DFT results

An O atom (bonded to 1 Ga and 3 Zn; 3.69 Å from the defect) at an O vacancy holding one H (charge -1; as H on metal; the missing O was bonded to 2 Ga and 1 Zn; nearest metals Ga at 1.8 Å, Zn at 2.0 Å, Ga at 2.4 Å, Zn at 2.5 Å and Zn at 3.1 Å) in a-InGaZnO (In:Ga:Zn = 1:3:6) was studied in r2SCAN meta-GGA (remark: not checked against measurements; a learned potential made the glass; it may ionize in a larger cell; metals trap two of the electrons, and in HSE06 such forms are almost never as stable as charge +1; without the cell's charged background, about 0.2 eV higher per unit of positive charge; with the core hole its sign may differ), where its initial-state O 1s core-level shift (CLS) from the mean O binding energy in the defect-free film equals 0.27 eV and its initial-state contribution to the O 1s binding energy shift, referenced to the same atom with no defect present equals 0.07 eV. Within r2SCAN meta-GGA, an O atom (bonded to 1 In, 1 Ga and 2 Zn; 3.03 Å from the defect) at an O vacancy (charge 0; the missing O was bonded to 1 In and 3 Zn; nearest metals Zn at 1.6 Å, In at 1.7 Å, Zn at 1.8 Å, Zn at 2.8 Å and Zn at 3.3 Å) in amorphous-phase InGaZnO₄ (remark: not checked against measurements; a learned potential made the glass; includes a lasting rearrangement of the glass; with the core hole its sign may differ) is found to have an initial-state O 1s core-level shift (CLS) from the mean O binding energy in the defect-free film of 0.19 eV and an initial-state contribution to the O 1s binding energy shift, referenced to the same atom with no defect present of 0.02 eV.